## substrate-free Hf0.5Zr0.5O2 film 7 cation layers thick, cut parallel to the (110) plane of the tetragonal P42/nmc crystal, indices defined for lattice constants 3.6, 3.6, 5.2 Å, hafnium and zirconium occupying alternate planes, nothing adsorbed
r²SCAN on r²SCAN+rVV10 geometries results
remark: not checked against measurements
energy of the parent bulk crystal relative to the bulk monoclinic (P21/c) phase: 114.1 meV per cation

## substrate-free HfO2 film 16 cation layers thick, cut parallel to the (112) plane of the tetragonal P42/nmc crystal, indices based on a 3.6 × 3.6 × 5.2 Å unit cell, bare surfaces, symmetry preserved
r²SCAN on r²SCAN+rVV10 geometries results
remark: not checked against measurements
energy of the parent bulk crystal relative to the bulk monoclinic (P21/c) phase: 147.5 meV per cation

## substrate-free ZrO2 film 8 cation layers thick, cut parallel to the (100) plane of the tetragonal P42/nmc crystal, clean (2×1) slab, indexed to a 3.6 Å × 3.6 Å × 5.2 Å cell
LDA on r²SCAN+rVV10 geometries results
remark: not checked against measurements
energy of the parent bulk crystal relative to the bulk monoclinic (P21/c) phase: 54.7 meV per cation